First-principles data

Y<sub>2</sub>Zr<sub>3</sub>Ga<sub>4</sub> (space group P2<sub>1</sub>/c) was studied in r2SCAN, where its mean atomic volume equals 22 Å3/atom.

VPO<sub>4</sub>·2H<sub>2</sub>O (space group P2<sub>1</sub>/c) was studied in HSE06, where its theoretical energy band gap equals 3.1 eV.

Cs5FeO4 (space group P21/c) was studied in r2SCAN+U+rVV10, where its mean atomic volume equals 25 Å3/atom.

Within r2SCAN, MgTi<sub>2</sub>FeIr<sub>2</sub>Ga<sub>2</sub> (space group P-4m2) is found to have a bare plasma frequency ω<sub>pl</sub> of 2.45 eV, an rms Fermi velocity ⟨v_F²⟩^(1/2) of 2.71 ×10⁵ m/s, a resistivity–mean free path product (ρλ) of 23.4 ×10⁻¹⁶ Ω m², a minimum plasma frequency of 2.40 eV, a maximum plasma frequency of 2.47 eV and a product of resistivity and electron mean free path along the most favourable axis of 23.0 ×10⁻¹⁶ Ω m².

AgNi<sub>4</sub>Se<sub>8</sub> (space group F-43m) was studied in r2SCAN, where its 4d-projected local density of states at the Fermi level per eV per silver atom equals 0.11, its 3d-projected local density of states at the Fermi level per eV per nickel atom equals 0.63 and its 4p-projected local density of states at the Fermi level per eV per selenium atom equals 0.52.

Within r2SCAN+U+rVV10, Co<sub>2</sub>(SeO<sub>3</sub>)Cl<sub>2</sub> (space group P2<sub>1</sub>/m) is found to have a hole effective mass at 22° from [101] of 9.1 m₀, a hole effective mass along [010] of 13 m₀ and a hole effective mass at 6° from [10−1] of 44 m₀.

Hf<sub>3</sub>Ti<sub>2</sub>Bi<sub>4</sub> (space group C2/m) was studied in r2SCAN, where its mean atomic volume equals 23 Å3/atom.

Within r2SCAN, LaWO<sub>4</sub>F (space group C2/m) is found to have a mean atomic volume of 19 Å3/atom.

Within r2SCAN, Ag<sub>12</sub>Zn<sub>3</sub>Al (space group P4/mmm) is found to have an average interband contribution to Im(ε) in the 800–2500 nm range of 22.

Within r2SCAN, YWN<sub>3</sub> (space group P2<sub>1</sub>/m) is found to have an elastic shear modulus of 46.3 GPa, a Young modulus of 121 GPa, a Poisson ratio of 0.30, a theoretical density of 6.69 g/cm3, a K of 97.0 GPa and an A<sub>U</sub> of 3.9.

Ti<sub>4</sub>NbPd<sub>3</sub> (space group P4/mmm) was studied in r2SCAN, where its bare plasma frequency ω<sub>pl</sub> equals 2.98 eV, its rms Fermi velocity ⟨v_F²⟩^(1/2) equals 2.57 ×10⁵ m/s, its resistivity–mean free path product (ρλ) equals 15.5 ×10⁻¹⁶ Ω m², its minimum plasma frequency equals 2.18 eV, its maximum plasma frequency equals 3.31 eV and its product of resistivity and electron mean free path along the most favourable axis equals 12.7 ×10⁻¹⁶ Ω m².

Within r2SCAN, Zr<sub>5</sub>NbMn<sub>6</sub> (space group Immm) is found to have a shortest Nb–Mn bond length of 2.58 Å and a shortest Zr–Mn bond length of 2.81 Å.

Within r2SCAN, Ca<sub>3</sub>MgAg<sub>4</sub> (space group P4/mmm) is found to have a resistivity–mean free path product along the worst axis of 13.9 ×10⁻¹⁶ Ω m².

Within r2SCAN, Sr<sub>2</sub>PdPtSn<sub>4</sub> (space group Amm2) is found to have an elastic tensor component C<sub>11</sub> of 93.9 GPa, an elastic tensor component C<sub>12</sub> of 67.5 GPa, an elastic tensor component C<sub>13</sub> of 31.1 GPa, an elastic tensor component C<sub>22</sub> of 119 GPa, an elastic tensor component C<sub>23</sub> of 40.2 GPa and an elastic tensor component C<sub>33</sub> of 67.9 GPa.

Within r2SCAN, Ti<sub>3</sub>Cu<sub>4</sub>Si<sub>6</sub> (space group I4/mmm) is found to have an elastic tensor component C<sub>11</sub> of 246 GPa, an elastic tensor component C<sub>12</sub> of 104 GPa, an elastic tensor component C<sub>13</sub> of 94.3 GPa, an elastic tensor component C<sub>33</sub> of 222 GPa, an elastic tensor component C<sub>44</sub> of 97.8 GPa and an elastic tensor component C<sub>66</sub> of 117 GPa.

Within r2SCAN, Hf2FeNiIr2Al2 (space group P-4m2) is found to have an absolute local spin moment on Fe including SOC of 1.38 μB, an absolute local spin moment on Ni including SOC of 0.00 μB and a total spin mag. moment incl. SO coupling of 0.00 μB per formula unit.

Ag<sub>4</sub>I<sub>2</sub>BrCl (space group I-42m) was studied in r2SCAN+rVV10, where its size of the Cl NMR quadrupolar coupling C<sub>Q</sub> equals 15.0 MHz and its highest pure quadrupole resonance frequency of chlorine equals 7.51 MHz.

MnCuAl<sub>2</sub> (space group P4/mmm) was studied in r2SCAN, where its Bader volume averaged over Mn sites equals 15.6 Å3, its Bader volume averaged over Cu sites equals 17.6 Å3 and its Bader volume averaged over Al sites equals 10.1 Å3.

TiW<sub>4</sub> (space group C2/m) was studied in r2SCAN, where its density of states at the Fermi level with spin-orbit coupling equals 0.57 per eV per atom and its cohesive energy including spin-orbit coupling equals 7.05 eV atom⁻¹.

Na<sub>5</sub>U<sub>2</sub>Cl<sub>12</sub> (space group P-1) was studied in r2SCAN+U, where its U magnetic moment equals 2.30 μB.

Within r2SCAN, Sr<sub>2</sub>Pd<sub>2</sub>Pt (space group Immm) is found to have a CIELAB lightness L* of 72, a redness (a*) of -1, a CIELAB b* of -3 and a metric chroma C*<sub>ab</sub> of 3.

Tl6MnBr8 (space group Fm-3m) was studied in r2SCAN+U+rVV10, where its Bader volume averaged over Tl sites equals 33.0 Å3, its Bader volume averaged over Mn sites equals 12.7 Å3 and its Bader volume averaged over Br sites equals 37.5 Å3.

Within r2SCAN shifted to the HSE06 gap + spin-orbit coupling, BaPbIn<sub>2</sub>Br<sub>6</sub> (space group R3) is found to have an ordinary refractive index at 589 nm of 2.32 and a n<sub>c</sub>(589 nm) of 2.38.

L12 HoAl<sub>3</sub> was studied in r2SCAN, where its ε′(633 nm) equals 7.1 and its imaginary permittivity ε″ at 633 nm equals 35.

Within r2SCAN shifted to the HSE06 gap, marcasite FeTe<sub>2</sub> is found to have a refractive index for 589 nm light polarised parallel to the a-axis of 5.01, an index of refraction for b-polarized light (589 nm) of 5.42 and a n<sub>c</sub>(589 nm) of 4.75.

Within r2SCAN, K<sub>3</sub>CdF<sub>6</sub> (space group P2<sub>1</sub>/c) is found to have a bare plasma frequency ω<sub>pl</sub> of 0.63 eV, an rms Fermi velocity ⟨v_F²⟩^(1/2) of 0.47 ×10⁵ m/s, a resistivity–mean free path product (ρλ) of 61.0 ×10⁻¹⁶ Ω m², a minimum plasma frequency of 0.49 eV, a maximum plasma frequency of 0.72 eV and a product of resistivity and electron mean free path along the most favourable axis of 49.5 ×10⁻¹⁶ Ω m².

Within r2SCAN+rVV10, ZrTaS<sub>4</sub> (space group P2/m) is found to have a DOS at the Fermi level of 0.36 per eV per atom.

Within r2SCAN, Ni2Zn2Ga (space group C2/m) is found to have an electron occupation of the 3d subshell per nickel atom of 9.0, a mean energy of the filled nickel 3d states measured from the Fermi level of -1.92 eV, an electron occupation of the 3d subshell per zinc atom of 10, a mean energy of the filled zinc 3d states measured from the Fermi level of -7.79 eV, an electron occupation of the 4s subshell per gallium atom of 1.4 and a mean energy of the filled gallium 4s states measured from the Fermi level of -7.52 eV.

Within r2SCAN, Sc<sub>5</sub>Ir<sub>4</sub>In (space group P4/mmm) is found to have an elastic shear modulus of 72.1 GPa, a Young modulus of 183 GPa, a Poisson ratio of 0.27, a theoretical density of 10.3 g/cm3, a K of 129 GPa and an A<sub>U</sub> of 0.17.

Within r2SCAN, SbB<sub>2</sub>O<sub>4</sub>F (space group P3<sub>2</sub>) is found to have an electron occupation of the 5s subshell per antimony atom of 1.7, an occupied Sb 5s band center relative to the valence band maximum of -5.71 eV, an electron occupation of the 5p subshell per antimony atom of 1.4, an occupied Sb 5p band center relative to the valence band maximum of -3.86 eV, an electron occupation of the 2p subshell per boron atom of 1.0 and an occupied B 2p band center relative to the valence band maximum of -6.11 eV.

Within r2SCAN, Mg<sub>2</sub>Ni<sub>21</sub>B<sub>6</sub> (space group Fm-3m) is found to have an average net Bader charge per Mg atom of 1.61 e, an average net Bader charge per Ni atom of -0.07 e and an average net Bader charge per B atom of -0.29 e.

Within r2SCAN+U, Sr<sub>5</sub>Mn<sub>3</sub>O<sub>12</sub>F (space group P6<sub>3</sub>/m) is found to have a saturation magnetisation μ_0M_s of 0.22 T.